Calculated properties

With rev-vdW-DF2, we obtain for surface-bound CH3C on aluminum-terminated Al3Ti(110) a nearest-neighbour C_ads–Al_surf distance of 2.00 Å, a nearest-neighbour C_ads–Ti_surf distance of 2.07 Å, a C-C bond length of the adsorbed species of 1.53 Å and a maximum C-H bond length within the adsorbate of 1.11 Å. Calculations on CH3CH(CH2)CH3 adsorbate on the aluminum-terminated (001) face of θ-CuAl2 with rev-vdW-DF2 yield a nearest-neighbour C_ads–Al_surf distance of 2.02 Å and a longest C–C bond in the adsorbed species of 1.54 Å. With rev-vdW-DF2, we obtain for adsorbed cyclo[CH2CHCHCHCHCH] on the Al-terminated RuAl(100) surface a nearest-neighbour C_ads–Al_surf distance of 2.05 Å and a longest C–C bond in the adsorbed species of 1.54 Å. With rev-vdW-DF2, we obtain for adsorbed CH3C(CH2)CH2 on Al/Ni-terminated NiAl(110) a nearest-neighbour C_ads–Al_surf distance of 2.21 Å and a longest C–C bond in the adsorbed species of 1.50 Å. Calculations on CH3 adsorbed on Al/Sc-terminated Al3Sc(111) precovered with 9.5 C per nm² (1.16 nm² cell) with rev-vdW-DF2 (remark: the surface itself rearranges; the layer rearranges into a lower form than its reference; an adsorbed state may be short-lived; may include a further rebuilding of the surface) yield a nearest-neighbour C_ads–Al_surf distance of 2.10 Å, a nearest-neighbour C_ads–Sc_surf distance of 2.58 Å and a maximum C-H bond length within the adsorbate of 1.11 Å. Calculations on HCN adsorbed on Al-terminated γ-TiAl(110) with rev-vdW-DF2 yield a nearest-neighbour C_ads–Al_surf distance of 2.00 Å, a nearest-neighbour C_ads–Ti_surf distance of 2.36 Å, a nearest-neighbour N_ads–Al_surf distance of 1.99 Å, a nearest-neighbour N_ads–Ti_surf distance of 2.00 Å, an adsorbate C–H bond length of 1.10 Å and an adsorbate C–N bond length of 1.41 Å. Calculations on COH adsorbed on Al-terminated Al3Ta(110) with rev-vdW-DF2 yield a nearest-neighbour C_ads–Al_surf distance of 2.00 Å, a nearest-neighbour C_ads–Ta_surf distance of 2.14 Å, an adsorbate C–O bond length of 1.38 Å and an adsorbate O–H bond length of 0.99 Å. Calculations on AlMe3 adsorbed on bare α-Al2O3(1-102) (coverage 0.82 per nm², intact) with r²SCAN+rVV10 yield a shortest interfacial C-Al bond, adsorbate C to substrate Al of 2.18 Å, a shortest interfacial Al-O bond, adsorbate Al to substrate O of 1.80 Å and a largest change in Al–C bond distance upon adsorption of 0.128 Å.